{"compound": "polar orthorhombic (Pca2_1) HfO2, Ta on 12.5% of cation sites, compensating cation vacancies on 3.12% of cation sites", "system": "stress-free, one quasi-random Hf27Ta4O64 cell, uniform polarization reversal with the polar and spacer layers swapping roles", "method": "r²SCAN+rVV10", "remark": "this method missed its lab check; real films switch at far lower fields", "E_c,int from the path's maximum slope, forward direction [MV/cm]": 11.3, "intrinsic coercive field from the maximum slope of the switching path, backward [MV/cm]": 16.3}
{"compound": "lanthanum- and yttrium-doped Pca2_1 Hf0.5Zr0.5O2 with the two dopants on 6.25% and 6.25% of the cation sites respectively and 3.12% of the O sites vacant for charge compensation", "system": "stress-free, one quasi-random Hf14Zr14La2Y2O62 cell, uniform polarization reversal with oxygen crossing the cation planes, through Pbcm", "method": "r2SCAN meta-GGA", "remark": "the same calculation in r2SCAN+rVV10 missed its lab check; real films switch at far lower fields", "E_c,int from the path's maximum slope, forward direction [MV/cm]": 18.3, "intrinsic coercive field from the maximum slope of the switching path, backward [MV/cm]": 31.6}
{"compound": "Ce-doped polar orthorhombic Hf0.5Zr0.5O2 (Pca2₁) with Ce on 6.25% of cation sites", "system": "stress-free, one quasi-random Hf15Zr15Ce2O64 cell, uniform polarization reversal through the tetragonal structure", "method": "r2SCAN meta-GGA", "remark": "the same calculation in r2SCAN+rVV10 missed its lab check; real films switch at far lower fields", "E_c,int from the path's maximum slope, forward direction [MV/cm]": 12.0, "intrinsic coercive field from the maximum slope of the switching path, backward [MV/cm]": 11.8}
{"compound": "Mg-doped polar orthorhombic ZrO2 (Pca2₁) with Mg on 3.12% of cation sites and charge-compensating vacancies on 1.56% of O sites", "system": "(001) film at -3% biaxial strain, one quasi-random Zr31MgO63 cell, uniform polarization reversal with the polar and spacer layers swapping roles", "method": "DFT-LDA", "remark": "the same calculation in r2SCAN+rVV10 missed its lab check; real films switch at far lower fields", "E_c,int from the path's maximum slope, forward direction [MV/cm]": 14.3, "intrinsic coercive field from the maximum slope of the switching path, backward [MV/cm]": 11.2}
{"compound": "wurtzite GaN with 8.33% of the anions replaced by As", "system": "stress-free, Ga48N44As4 cell, uniform polarization reversal through the layered hexagonal structure", "method": "r2SCAN meta-GGA", "remark": "the same calculation in r2SCAN+rVV10 missed its lab check; real films switch at far lower fields", "E_c,int from the path's maximum slope, forward direction [MV/cm]": 40.0, "intrinsic coercive field from the maximum slope of the switching path, backward [MV/cm]": 39.9}
{"compound": "polar orthorhombic (Pca21) HfO2", "system": "(101) film at -3% biaxial strain, uniform polarization reversal with oxygen crossing the cation planes, through Pbcm", "method": "DFT-LDA", "remark": "the same calculation in r2SCAN+rVV10 missed its lab check; real films switch at far lower fields", "E_c,int from the path's maximum slope, forward direction [MV/cm]": 15.0, "intrinsic coercive field from the maximum slope of the switching path, backward [MV/cm]": 14.9}
{"compound": "polar orthorhombic (Pca21) HfO2 with Ca on 3.12% of the cation sites and compensating vacancies on 1.56% of the O sites", "system": "(111) film at 0% biaxial strain, one quasi-random Hf31CaO63 cell, uniform polarization reversal through the tetragonal structure", "method": "r2SCAN meta-GGA", "remark": "the same calculation in r2SCAN+rVV10 missed its lab check; real films switch at far lower fields", "E_c,int from the path's maximum slope, forward direction [MV/cm]": 18.5, "intrinsic coercive field from the maximum slope of the switching path, backward [MV/cm]": 16.0}
{"compound": "Y-substituted wurtzite Al0.67Sc0.33N (8.33% cation-site substitution)", "system": "(0001) film at +2% biaxial strain, one quasi-random Al28Sc16Y4N48 cell, uniform polarization reversal through the layered hexagonal structure", "method": "DFT-LDA", "remark": "the same calculation in r2SCAN+rVV10 missed its lab check; real films switch at far lower fields", "E_c,int from the path's maximum slope, forward direction [MV/cm]": 10.0, "intrinsic coercive field from the maximum slope of the switching path, backward [MV/cm]": 10.0}
{"compound": "Er-substituted wurtzite GaN (16.7% cation-site substitution)", "system": "stress-free, one quasi-random Ga40Er8N48 cell, uniform polarization reversal through the layered hexagonal structure", "method": "r2SCAN meta-GGA", "remark": "the same calculation in r2SCAN+rVV10 missed its lab check; real films switch at far lower fields", "E_c,int from the path's maximum slope, forward direction [MV/cm]": 30.8, "intrinsic coercive field from the maximum slope of the switching path, backward [MV/cm]": 30.6}
{"compound": "polar orthorhombic (Pca21) ZrO2 with Gd on 12.5% of the cation sites and Nb on 12.5% of the cation sites", "system": "stress-free, one quasi-random Zr24Gd4Nb4O64 cell, uniform polarization reversal with oxygen crossing the cation planes, through Pbcm", "method": "r²SCAN+rVV10", "remark": "this method missed its lab check; real films switch at far lower fields", "E_c,int from the path's maximum slope, forward direction [MV/cm]": 12.4, "intrinsic coercive field from the maximum slope of the switching path, backward [MV/cm]": 12.8}
{"compound": "polar orthorhombic (Pca21) HfO2 with Mg on 3.12% of the cation sites and compensating vacancies on 1.56% of the O sites", "system": "(001) film at -2% biaxial strain, one quasi-random Hf31MgO63 cell, uniform polarization reversal through the tetragonal structure", "method": "DFT (PBEsol)", "remark": "the same calculation in r2SCAN+rVV10 missed its lab check; real films switch at far lower fields", "E_c,int from the path's maximum slope, forward direction [MV/cm]": 15.3, "intrinsic coercive field from the maximum slope of the switching path, backward [MV/cm]": 13.6}
{"compound": "oxygen-deficient ferroelectric o-phase HfO2 (Pca2_1), uncompensated, O-site vacancy fraction 1.56%", "system": "(111) film at +2% biaxial strain, Hf32O63 cell, uniform polarization reversal through the tetragonal structure", "method": "r²SCAN+rVV10", "remark": "this method missed its lab check; real films switch at far lower fields", "E_c,int from the path's maximum slope, forward direction [MV/cm]": 14.9, "intrinsic coercive field from the maximum slope of the switching path, backward [MV/cm]": 15.3}